HSE06 run on rhombohedral F6MoZn (space group R-3), (11-20) surface, t_film = 7.8 Å (remark: doubtful: it includes the strain energy of another functional's geometry) finished: surface energy = 0.64 J/m2
HSEsol run on hexagonal AlCuZr (space group P-62m), (10-10) surface, t_film = 11.3 Å (remark: doubtful: it includes the strain energy of another functional's geometry) finished: surface energy = 2.34 J/m2